Simulation summary

[PBEsol] CoAl(10-10) surface [R-3m, No. 166], 4.6 Å slab: average distance from each atom to its closest neighbor = 2.361 angstrom, distance between the top and bottom atomic planes of the slab = 3.802 angstrom, separation of the closest pair of atoms = 2.329 angstrom
[PBE] CoSBr [Pmmn, No. 59], sheet, 4 ML: theoretical band-gap energy = 0.0 eV
[HSE06@PBE] SnSSe [P63mc, No. 186], sheet, 2 ML (remark: doubtful): ionization potential (IP) = 6.9 eV
[vdW-DF-C09] Mn3Sn, (0001) film, around 8 angstroms thick, outermost manganese swapped out for iron: net magnetization = 1.3 μB per atom
[PBE] ScGe(001) surface [Cmcm, No. 63], 11.2 Å slab (remark: doubtful: it includes the strain energy of another functional's geometry): surface energy per unit area = 1.1 J/m²
[r2SCAN] InGaMgO4 [R3m], (11-20) surface, 8.4 Å film (remark: doubtful: it includes the strain energy of another functional's geometry): surface energy per unit area = 1.4 J/m²
[PBEsol] ordered InP0.5Sb0.5(11-20) surface [R3m, No. 160], 8.8 Å slab: conduction band minimum below the vacuum level = 3.9 eV
[PBEsol] ordered Hf0.5Zr0.5NbO4 [I-42m, No. 121], neutral Hf-on-Nb antisite (Hf_Nb), 24-atom supercell: mean outward NN displacement Δr around the defect = 0.002 angstrom, maximum displacement of a host atom from its unrelaxed position = 0.082 angstrom
[PBE] CsBSe3 [P21/c]: formation energy = -0.6 eV/atom
[PBEsol] VNbO4 [I41md]: formation energy = -2.6 eV/atom
[PBE] HfW5N6 [P-31m, No. 162], neutral W-site vacancy (V_W) (site 3 of 3), 36-atom supercell: D(E) averaged from about 0.4 eV below to about 0.4 eV above E_F = 0.359 states/eV per atom
[r2SCAN] ZrSn3Se2S6 [C2/m, No. 12] (remark: doubtful: it includes the strain energy of another functional's geometry): formation energy = -0.7 eV/atom
[PBEsol] L12 MnZn3 (remark: not the ground state): D(E) averaged from about 0.2 eV below to about 0.2 eV above E_F = 0.583 states/eV per atom, average Fermi velocity = 4.850 10⁵ m/s, DOS spin polarization near E_F = -27.92 %, max. atomic spin moment m_s = 2.846 μ_B; vs measured: MnZn3 (α): ordered moment = 2.5 μB (for Mn, neutron diffraction)
[PBE] ordered Ge1.5Si1.5N4 [P-6, No. 174], O incorporated on the N sublattice (O_N) (next to 3 Si), substitution level 1/16: lattice parameter a = 7.985 angstrom, cell parameter along the c axis = 3.032 angstrom, mean distance between the dopant and its 3 nearest neighbours = 1.834 angstrom, ΔV_atom/V_atom = 1.956 %
[HSE06@PBE] CdZnSeTe [R3m]: theoretical band-gap energy = 1.3 eV
[PET-MAD-S 1.6 (machine-learned potential)] PtPdZn2 [Pmmm, No. 47]: formation energy = -0.6 eV/atom